First-principles data

PBEsol on r²SCAN+rVV10 geometries predicts that a Pbcn TiO2 (110) slab model (α-PbO2 prototype, 6 cation layers, no substrate) (4.5 x 5.5 x 4.9 Å reference cell for hkl, uncovered surfaces) (remark: not checked against measurements; these methods wrongly put other TiO2 phases below rutile) has an energy with the rutile-structured bulk (P42/mnm) taken as zero of 165.4 meV per cation and a parent-crystal energy referenced to the bulk P42/mnm rutile phase of -23.0 meV per cation.